First-principles data

Q: What does ωB97M-V//r2SCAN+rVV10 give for the reaction MoO2Cl2 → MoO2Cl* + Cl* on (-111) facet of monoclinic HfO2 bearing 2.3 terminal and 2.3 bridging hydroxyl (OH) groups per square nanometer (A = 1.31 nm² per cell) (remark: not checked against measurements; other bonds change too)?
A: The reaction energy before product desorption, relative to the separated reactants is -2.29 eV.

Task: estimate the hybrid DFT (HSE06) result for interstitial O in a stack of monoclinic HfO2(010) between Mo(110) electrodes with 5.6 more O per nm² (host: monoclinic HfO2, distance from electrode surface plane: 3.8 Å at interface 1, defects per unit area: 9.4×10¹³ cm⁻²) (remark: one site in one model; the defect moves or rebonds away from this site; only one void was searched; not checked against measurements).
Answer: formation energy with E_F at the electrode Fermi level, relative to O2 molecules -3.70 eV

Task: estimate the rev-vdW-DF2 result for ring fragment cyclo[CH2CH2CH2CH2CH2] adsorbed on the Al-terminated Al3Ti(110) facet (remark: this method missed its lab check on binding energies).
Answer: ΔG_ads (harmonic approximation, 200 °C, 10 Pa) 0.75 eV, ΔG_ads (harmonic approximation, 300 °C, 10 Pa) 0.97 eV and ΔG_ads (harmonic approximation, 400 °C, 10 Pa) 1.20 eV

Q: What does r2SCAN+rVV10 give for a surface N atom (bonded to 3 Al, and to Al of the adsorbate; level with the adsorbate-free surface's top heavy atom) beside intact adsorbed AlMe3 on clean AlN(10-10) (1.08 nm⁻² coverage) (remark: at best metastable, as a reacted form is lower)?
A: The d_min(N–Al) is 1.86 Å, the longest N-Al bond distance is 1.89 Å and the N–Al(ads) bond length is 1.89 Å.

Q: What does RPBE on rescaled rev-vdW-DF2 geometries give for Nb in place of one Si atom 1.4 Å below the Si-terminated NiSi2(111) surface (remark: the same calculation in rev-vdW-DF2 missed its lab check on pure metals)?
A: The E_f(Nb_Si) with respect to solid Nb and Si is 0.87 eV and the seg. energy (ref. like site at depth 4.6 Å, negative favors this site) is 0.27 eV.

Q: What does hybrid DFT (HSE06) give for Dy-doped m-HfO2 (P21/c), 6.25 cat% Dy, with 1.56% compensating O vacancies (stress-free, Hf30Dy2O63 SQS supercell, one configuration) (remark: not checked against measurements)?
A: The shortest pseudocubic lattice parameter is 5.162 Å, the intermediate pseudo-cubic cell parameter is 5.186 Å and the largest pseudocubic lattice parameter is 5.326 Å.

Task: estimate the rev-vdW-DF2 result for Al(CH3CH(CH2)CH3)F/NiAl(110) (Al/Ni termination).
Answer: Bader charge on the adsorbate (net) 0.25 e, ΔΦ (after minus before adsorption) at one adsorbate per 0.94 nm² -0.28 eV and harmonic ν_max of the adsorbate 3000 cm⁻¹

Task: estimate the PBE0-D3(BJ)//ωB97X-D3(BJ) result for the gas-phase dissociation Ru(MeCp)(dmpd) → Ru(dmpd) + MeCp (dmpd: 2,4-dimethylpentadienyl) (remark: not checked against measurements).
Answer: bond dissociation energy D_0 5.22 eV